Formula; Case; Theory; Remark; Result
amorphous InGaZnO4 (cooled at 270 K/ps); "O atom (bonded to 1 Ga and 2 Zn; 3.01 Å from the defect) at an O vacancy (charge +2; the missing O was bonded to 1 Ga and 2 Zn; nearest metals Zn at 2.2 Å, Zn at 2.4 Å, Ga at 2.5 Å, Ga at 2.7 Å and Ga at 2.7 Å)"; HSE06 on r2SCAN geometries; "such values missed their lab check; a learned potential made the glass; includes a lasting rearrangement of the glass"; ¹⁷O quadrupolar coupling constant C_Q 5.65 MHz
In-Ga-Zn oxide (amorphous, 4:1:1 metal atomic ratio); "O atom (bonded to 2 In and 1 Zn; 3.97 Å from the defect) at interstitial H (charge -1; as a hydroxyl; nearest metals In at 2.5 Å, Zn at 2.6 Å, In at 2.7 Å, In at 2.7 Å and In at 3.0 Å)"; HSE06 on r2SCAN geometries; "such values missed their lab check; a learned potential made the glass; it may ionize in a larger cell; metals trap two of the electrons, and in HSE06 such forms are almost never as stable as charge +1"; ¹⁷O quadrupolar coupling constant C_Q 5.20 MHz
In-Ga-Zn oxide (amorphous, 2:1:1 metal atomic ratio); O atom (bonded to 2 In and 1 Ga at 1.87 to 2.13 Å), pristine, quenched model 1; r2SCAN; "such values missed their lab check; a learned potential made the glass"; "¹⁷O quadrupolar coupling constant C_Q 2.21 MHz; asymmetry parameter η of the electric field gradient tensor 0.83"
a-Ga-Zn-O (cation ratio Ga:Zn = 5:1); "O atom (bonded to 3 Ga; 3.62 Å from the defect) at an O vacancy holding one H (charge +1; as H on metal; the missing O was bonded to 3 Ga; nearest metals Ga at 1.8 Å, Ga at 2.0 Å, Ga at 2.0 Å, Zn at 3.2 Å and Ga at 3.4 Å)"; r2SCAN; "such values missed their lab check; a learned potential made the glass; includes a lasting rearrangement of the glass"; "¹⁷O quadrupolar coupling constant C_Q 4.12 MHz; asymmetry parameter η of the electric field gradient tensor 0.63"